substitutional Mg on the In site near the amorphous Al2O3/bixbyite In2O3(001) interface, 3.8 Å from interface 1, on the bixbyite In2O3 side
functional: HSE06
remark: one site in one model; shallow levels aren't counted
stable charge with the Fermi level at the VBM of bixbyite In2O3: 1 e
stable charge with the Fermi level at the CBM of bixbyite In2O3: -1 e